DFT results

Q: What does G0W0 with the Wannier-Mott model (from r2SCAN) give for the magnesium tin iodide MgSnI₄ in P3̄m1?
A: The energy of the lowest direct exciton by G0W0 and the Bethe-Salpeter equation is 2.96 eV.

Task: estimate the DFT code (r2SCAN, Freysoldt) result for HfO₂ monovacancy (3-fold coordinated site, Δμ(O) = −3.7 eV).
Answer: relaxation energy of the first electron 1.11 eV, optical depth of the first electron 2.95 eV and binding energy 0.000 eV

Task: estimate the PBE result for the barium lanthanum gold silicide BaLa₂Au₃Si₃ in P6̄m2.
Answer: calculated band gap 0.00 eV

Task: estimate the an independent-particle absorption spectrum (r2SCAN+rVV10, shifted to HSE06's gap) result for the magnesium cadmium chloride MgCd₃Cl₈ in R3̄m (gap: HSE06, wavelength: 589, thickness: 500).
Answer: calculated height of the onset of absorption above the band gap 0.25 eV, spread of the onset of absorption between polarisations 0.34 eV, absorption coefficient at 589 nm 0.00 per μm, limiting solar efficiency of a film 500 nm thick 0.0 %, refractive index at 589 nm 1.84 and birefringence at 589 nm 0.043

Q: What does our DFT code (PBE, 216 sites) give for NV⁻ in diamond with cap Ge at (−2, −0.2, 0)% strain?
A: The zero-field splitting D is 2311 MHz and the contact coupling a of ¹³C at C1 is 134 MHz.

Q: What does r2SCAN+rVV10 give for YbGa₅ intermetallic in I4/mmm?
A: The net magnetic moment is 0.00 μB per atom.

Q: What does the study of doping limits (r2SCAN, against HSE06's band edges) give for the potassium indium oxide KInO₂ in R3̄m?
A: The p-type doping limit above the valence-band top is 0.70 eV and the n-type doping limit below the conduction-band bottom is -0.52 eV.

Task: estimate the r2SCAN result for the (001) facet of thorium technetium silicide ThTc₂Si₂ in I4/mmm.
Answer: surface energy 1.53 J/m²

Task: estimate the VASP (PBE-D3) result for SiO₂ with the CHA topology at 270 K and 2 bar (Xe alone).
Answer: heat of adsorption 28.8 kJ/mol and barrier through the crystal 21.2 RT

Task: estimate the HSE06+D3 result for the scandium gallium nitride ScGaN₂ in R3m.
Answer: formation energy -1.15 eV per atom

Q: What does r2SCAN+D4 give for LuTeBr in C2/m?
A: The net magnetic moment is 0.00 μB per atom.

Q: What does r2SCAN give for the (110) facet of ThAu₄Pb intermetallic in F4̄3m?
A: The surface energy is 0.80 J/m².

Task: estimate the HSE06 result for Ca₂P₂Se₆ in P2₁/c.
Answer: calculated band gap 3.15 eV

Task: estimate the PBE result for the yttrium thorium nitride Y₃ThN₄ in R3̄m.
Answer: density 7.45 g/cm³, energy above competing phases 14 meV/atom, cohesive energy 6.64 eV/atom and states at Fermi level 0.21 per eV per atom

Q: What does r2SCAN give for ZrTiSb2 in P21?
A: The density is 7.44 g/cm³, the energy above competing phases is 48 meV/atom, the cohesive energy is 4.51 eV/atom and the states at Fermi level is 0.49 per eV per atom.

Q: What does r2SCAN give for the (110) facet of titanium tungsten arsenide TiW₄As₄ in I4/m?
A: The surface energy is 1.32 J/m².